Calculations on 1T-HfS2 with Boltzmann equation in r2SCAN+rVV10 yield a fraction of the phonon thermal conductivity carried by interband tunneling at room temperature (r2SCAN BTE) of 0.67 %, a lowest principal lattice thermal conductivity at room temperature from the phonon Boltzmann equation with r2SCAN force constants of 2.96 W m-1 K-1, a mean phonon Γ/ω at room temperature (r2SCAN BTE) of 2.75 % and a κ_l,avg (300 K, phonon BTE, r2SCAN) of 13.62 W m-1 K-1.
With HSE06, on the structure from r2SCAN, of the electrons alone, at long wavelengths, we obtain for ScHo3O6 in R-3, no. 148 a birefringence Δn calculated with HSE06 of 0.021 and a n (HSE06) of 1.911.
With r²SCAN, we obtain for an IrTi3O(001) slab in Cmcm, no. 63 a surface energy of 2.1 J/m2.
Calculations on Al2Mg2S5 in P-3m1, no. 164 (temperature: 300, mass of: Mg, mass: 87.6) with Boltzmann equation in r2SCAN+rVV10, with Mg's mass set to 87.6 yield a coherence fraction κ_C/(κ_P + κ_C) at room temperature from r2SCAN BTE calculations with one element's mass modified of 1.72 %, a r2SCAN BTE 4ph share of heat-carrying phonon scattering at room temperature with mass substitution on one element of 6.9 %, a phonon mean free path at 50% cumulative lattice thermal conductivity at room temperature (BTE, r2SCAN, one element's mass changed) of 30.5 nm, a κ_L along a at room temperature (BTE, r2SCAN, one element's mass modified) of 10.86 W m-1 K-1, a r2SCAN lattice thermal conductivity κ_lat in the b direction at room temperature from the Boltzmann transport equation with one element's mass altered of 10.86 W m-1 K-1 and a c-axis lattice thermal conductivity at room temperature from the Boltzmann transport equation in r2SCAN with the atomic mass of one element altered of 1.33 W m-1 K-1.
Calculations on Mg2VF6 in P42/mnm with r2SCAN+U yield a mass density of 3.46 g cm⁻³ and a formation energy with respect to competing phases of 4 meV atom⁻¹.
Calculations on an ordered ScMg0.5Zn1.5(01-18) slab in P-3m1, no. 164 with r²SCAN yield a WF of 3.6 eV.
With Boltzmann equation in r2SCAN+rVV10, we obtain for SnAlCuS4 in P4_122, no. 91 (temperature: 300) a κ_l,avg (300 K, phonon BTE, r2SCAN) of 6.20 W m-1 K-1, a lowest principal lattice thermal conductivity at room temperature from the phonon Boltzmann equation with r2SCAN force constants of 5.95 W m-1 K-1, a lattice thermal conductivity anisotropy ratio κ_max/κ_min at room temperature (BTE, r2SCAN) of 1.13, a mode-averaged phonon linewidth normalized by frequency at room temperature in r2SCAN with van der Waals corrections of 2.1 % and a coherence fraction κ_C/(κ_P + κ_C) at room temperature in vdW-corrected r2SCAN of 4.82 %.
With r²SCAN, we obtain for WCdMg2O6 in R3, no. 146 a mass density of 6.45 g cm⁻³, a formation energy with respect to competing phases of 27 meV atom⁻¹ and a cohesive energy per atom of 5.36 eV atom⁻¹.